Calculations on PrCu4Al8 (space group No. 139) with r2SCAN meta-GGA (remark: metallic, and in good metals electrons carry most of the heat) yield a κel at 300 K from the Wiedemann–Franz relation of 53 W/m-K, a bulk-to-shear modulus ratio of 1.54, a P-wave velocity VP of 6.37 km s⁻¹, a transverse sound velocity of 3.76 km s⁻¹, a vm of 4.16 km s⁻¹, a θD of 499 K and a κph,min of 1.3 W/m-K.

Calculations on Zr3Pd (space group No. 223) with r2SCAN meta-GGA yield a 4d orbital population per Zr atom (occupied states) of 3.1, a DOS-weighted average of E − EF over occupied Zr 4d states of -1.38 eV, a 4d orbital population per Pd atom (occupied states) of 9.1 and a DOS-weighted average of E − EF over occupied Pd 4d states of -3.44 eV.

Calculations on AgP3O8 (space group C2/m) with r2SCAN shifted to the HSE06 gap yield a photon energy at which the direct absorption coefficient reaches 1 μm⁻¹ of 5.93 eV, a theoretical absorption onset energy minus bandgap of 1.02 eV, a photon energy at which the direct absorption coefficient reaches 10 μm⁻¹ of 8.05 eV, an absorption coefficient at 589 nm from direct transitions of 0.00 per μm and a η_max of an ideal 0.5 μm thick solar cell (direct transitions only) of 0.0 %.

Calculations on LaIr2Ga3 (space group No. 63) with r2SCAN meta-GGA yield an absorption cross section per particle volume (C_abs/V) for a small sphere immersed in water, 400 to 700 nm of 20 μm²/μm³ and an absorption cross section per particle volume (C_abs/V) for a small sphere immersed in water, 700 to 1350 nm of 5.4 μm²/μm³.

Calculations on Np2Ni2In (space group P4/mbm) with r2SCAN meta-GGA yield a Np spin moment magnitude (with SOC) of 3.27 μ_B.

Calculations on Sc4MgCo3 (space group No. 123) with r2SCAN + spin-orbit coupling yield a spin magnetization of 0.09 T.

Calculations on C6H12N2O7Te (space group P-1) with r2SCAN+rVV10 yield a CBM effective mass of 1.90 m₀.

Calculations on Na3PaNp2Se6 (space group No. 12) with r2SCAN+rVV10 yield a formation enthalpy of -1.6 eV atom⁻¹.